Calculated properties

(10-14) MnCl2, reaction Mn* + 2 Cl* + 2 H2O(g) → Mn vacancy + Mn(OH)2(g) + 2 HCl(g) at a top Mn atom (originally bonded to 5 Cl), in-plane supercell area: 1.58 nm2; RPBE//r²SCAN+rVV10 (remark: r2SCAN+rVV10 missed its lab check on which materials etch); overall reaction energy per atom removed: 2.77 eV
ScF3(100) at its fivefold site, reaction Sc* + 3 F* + DME(g) → Sc vacancy + ScF3(DME)(g) (DME = 1,2-dimethoxyethane) at a top Sc atom (originally bonded to 5 F), 1.62 nm² cell; r²SCAN+rVV10 (remark: not checked against measurements; includes a rearrangement of the surface; the vacancy's form may be peculiar to r2SCAN+rVV10); overall reaction energy per atom removed: 3.41 eV
β-ZrF4(100) plus one ZrF4 formula unit, reaction Zr* + 4 F* + THF(g) → ZrF4(THF)(g) at the added Zr atom (originally bonded to 6 F), in-plane supercell area: 1.54 nm2; rev-vdW-DF2//r²SCAN+rVV10 (remark: not checked against measurements); overall reaction energy per atom removed: 0.45 eV
fluorinated α-Al2O3(0001), with 15.3 F per nm², reaction Al* + 3 F* + 3 Hacnac(g) → Al vacancy + Al(acnac)3(g) + 3 HF(g) (acnac = 4-iminopent-2-en-2-olate) at a top Al atom (originally bonded to 3 O and 3 F), 1.37 nm² cell; r²SCAN+rVV10 (remark: this method missed its lab check on which materials etch); overall reaction energy per atom removed: 4.43 eV
CoCl2(10-14) slab with one more CoCl2 unit, reaction Co* + 2 Cl* + 2 HCOOH(g) → Co(HCOO)2(g) + 2 HCl(g) at the added Co atom (originally bonded to 4 Cl), in-plane supercell area: 1.49 nm2; RPBE//r²SCAN+rVV10 (remark: r2SCAN+rVV10 missed its lab check on which materials etch; its electronic state is in doubt); overall reaction energy per atom removed: 1.06 eV
(100) AgCl, reaction Ag* + Cl* + TMEDA(g) → Ag vacancy + AgCl(TMEDA)(g) (TMEDA = tetramethylethylenediamine) at a top Ag atom (originally bonded to 4 Cl), in-plane supercell area: 1.81 nm2; rev-vdW-DF2//r²SCAN+rVV10 (remark: not checked against measurements; the whole slab distorted, so it may not be the real surface); overall reaction energy per atom removed: 0.81 eV
fluorinated (111) facet of bixbyite In2O3 carrying 3.4 F per square nanometre, reaction In* + 3 F* + 2 Si(CH3)3(OCH3)(g) → In vacancy + InF(OCH3)2(g) + 2 SiF(CH3)3(g) at a top In atom (originally bonded to 3 O and 3 F), in-plane supercell area: 1.78 nm2; r²SCAN+rVV10 (remark: this method missed its lab check on which materials etch); overall reaction energy per atom removed: 6.17 eV
bulk PbF2 (space group Fm-3m), etch reaction PbF2(s) + 2 C2H6(g) → Pb(C2H5)2(g) + 2 HF(g); ωB97M-V//r²SCAN+rVV10 (remark: only r2SCAN+rVV10 has a lab check's verdict); overall reaction energy per atom removed: 5.56 eV